First-principles data

wurtzite GaN (space group P63mc), Be on Ga's site next to Be on Ga's site, charge -1, spin 1/2, about Cs symmetry, nucleus: N with 1 Be at 1.83 Å and 3 Ga at 1.93 Å, 2.76 Å from the atom with the most spin
functional: HSE06
¹⁴N principal hyperfine coupling constant (smallest in magnitude): 9.36 MHz
nitrogen-14 hyperfine interaction tensor eigenvalue with the middle absolute value: 9.42 MHz
A(¹⁴N) principal value (largest in magnitude): 18.8 MHz
core spin-polarisation contribution to the ¹⁴N Fermi contact term: -2.90 MHz

h-BN (space group P6_3/mmc, No. 194), aluminum–nitrogen defect pair (AlB–NB), at the measured lattice, charge +1, spin 1/2, about C1 symmetry, nucleus: N with 3 B at 1.42 to 1.45 Å, 2.89 Å from the atom with the most spin
functional: HSE06
¹⁴N principal hyperfine coupling constant (smallest in magnitude): -0.23 MHz
nitrogen-14 hyperfine interaction tensor eigenvalue with the middle absolute value: -0.61 MHz
A(¹⁴N) principal value (largest in magnitude): 4.43 MHz
core spin-polarisation contribution to the ¹⁴N Fermi contact term: -1.71 MHz

wurtzite AlN (space group P63mc), Zn on Al's site next to a vacancy of N, charge -1, spin 1/2, about Cs symmetry, nucleus: N with 4 Al at 1.88 to 1.90 Å, 3.72 Å from the atom with the most spin, mean of 2 alike
functional: HSE06
¹⁴N principal hyperfine coupling constant (smallest in magnitude): 11.1 MHz
nitrogen-14 hyperfine interaction tensor eigenvalue with the middle absolute value: 11.2 MHz
A(¹⁴N) principal value (largest in magnitude): 15.1 MHz
core spin-polarisation contribution to the ¹⁴N Fermi contact term: -0.97 MHz